Simulation summary

compound, case, functional, remark, "O 1s binding energy shift in the initial-state approximation, relative to the O mean in the pristine film [eV]", "O 1s BE shift (initial state only, same atom, defective minus pristine) [eV]"
amorphous InGaZnO4 of low density (5.53 g/cm³), "O atom (bonded to 1 In, 1 Ga and 1 Zn; 2.83 Å from the defect) (the lower in shift of 2 such) at an O vacancy holding two H (charge 0; as two H on metals; the missing O was bonded to 3 In and 1 Ga; nearest metals Ga at 1.9 Å, In at 2.3 Å, In at 2.4 Å, In at 2.8 Å and In at 3.6 Å)", r²SCAN, not checked against measurements; a learned potential made the glass; includes a lasting rearrangement of the glass; with the core hole its sign may differ, -0.46, 0.08